DFT results

Formula  Symmetry  Theory  Polycrystalline transverse sound velocity [km/s]  Elastic-constant Debye temperature T<sub>D</sub> [K]
monoclinic Al<sub>3</sub>Ag<sub>2</sub>CuO<sub>6</sub>  C2/m, No. 12  r2SCAN  3.485  528.8
monoclinic BiLaNa<sub>2</sub>Se<sub>2</sub>S<sub>2</sub>  P2/m, No. 10  PET-OMat-S (machine-learned potential)  2.107  232.6
hexagonal Ga<sub>3</sub>IrFeTi<sub>3</sub>  P-6, No. 174  SevenNet-l3i5 (machine-learned potential)  1.724  236.3
monoclinic CdTlNaS<sub>2</sub>  C2/m, No. 12  r2SCAN  1.545  173.3
monoclinic CdZnMg<sub>4</sub>O<sub>6</sub>  C2/m, No. 12  PBEsol  4.209  644.7
Na2Al2OSe3  C2  HISS  2.264  268.9
monoclinic Al<sub>3</sub>In<sub>5</sub>Sb<sub>8</sub>  Cm, No. 8  PBEsol  2.127  221.4
triclinic GaPOSeS<sub>2</sub>  P1, No. 1  PBEsol  2.300  272.6
monoclinic Zn<sub>2</sub>HgCdS<sub>4</sub>  Cm, No. 8  PBEsol  2.073  247.7
Hg4SiGe3Te4  P3m1  rVV10  1.187  127.6
Pb6SeSTe4  C2/m  PBEsol  1.836  193.1
orthorhombic MgAgSr<sub>2</sub>  Amm2, No. 38  HSE06  1.662  166.8
monoclinic Na<sub>6</sub>H<sub>4</sub>IBr  C2/m, No. 12  HSE06  1.858  227.4
Ca2Pd2Si  Immm  PBEsol  2.594  316.4
tetragonal PtPd<sub>5</sub>La<sub>4</sub>Ca<sub>2</sub>  I4/mmm, No. 139  PET-OMat-S (machine-learned potential)  1.558  180.5
monoclinic ZnPbBaO<sub>2</sub>Br<sub>2</sub>  Cm, No. 8  PBEsol  1.710  201.0